Simulation summary

tetragonal ordered ZnTe$_{0.25}$Se$_{0.25}$S$_{0.5}$ (space group P$\bar{4}$m2), 2 + 2 superlattice
functional: PET-OMAD-S+D3(BJ) (machine-learned potential)
atomic volume: 21.3 Å³ per atom